Calculated properties

Q: What does PBEsol give for Th4Cu3AgAs4O4 (I-42m)?
A: The ΔHf is -1.96 eV per atom.

Q: What does r2SCAN+SOC give for HfCuGa (P-62m)?
A: The ΔHf is -0.43 eV per atom.

Q: What does r2SCAN give for RuRhFe2P4 (Pm)?
A: The ΔHf is -0.53 eV per atom.

Q: What does PET-MAD-S 1.6 (machine-learned potential) give for ScSnGe2 (Cmcm)?
A: The ΔHf is -0.19 eV per atom.

Q: What does r2SCAN give for Ti8SnGeN4O2 (Imm2)?
A: The ΔHf is -1.77 eV per atom.

Task: estimate the rev-vdW-DF2 result for PtPdTeSe3 (Pc) (remark: doubtful: it includes the strain energy of another functional's geometry).
Answer: ΔHf -0.15 eV per atom

Task: estimate the PBEsol result for IrCo6 (P-6m2).
Answer: ΔHf 0.06 eV per atom

Q: What does r2SCAN give for Ca2Au3Ag (Fmmm)?
A: The ΔHf is -0.65 eV per atom.